Calculated properties

La2NiSiO6 (space group P4/mmm, tetragonal) by optB88-vdW (remark: not the ground state) -> magnetic moment 0.05 μB/atom
ordered In0.2Ga0.8N (space group I-4m2, tetragonal) by r²SCAN -> directionally averaged hole effective mass (harmonic mean) 0.338 m_e
AgCr3O2F6 (space group P21/c, monoclinic) by r²SCAN -> max. atomic spin moment ms 2.880 μ_B
Ga2AlAs3 (space group Cm, monoclinic) by MACE-MPA-0 (machine-learned potential) -> min. optical phonon freq. at Γ (imag. as negative) 56.83 1/cm
Sn2Ge2SSe3 (space group Pm, monoclinic), -3% isotropic strain within the (001) plane by rev-vdW-DF2 -> V/N 23.8 Å3/atom
ZrW3TiC5 (space group R3m, rhombohedral) by GGA-PBEsol -> V/N 10.6 Å3/atom
ordered Hf0.5Zr0.5O2 (space group P-4m2, tetragonal), ε_biax = -1.5% in the (001) plane, all other strains zero by GGA-PBE -> strain energy 9.974 meV/atom, average in-plane normal stress (+ tensile, − compressive) -9.160 GPa
MnFePd3Ni3 (space group P-4m2, tetragonal) by PET-OMat-S (machine-learned potential) -> V/N 13.1 Å3/atom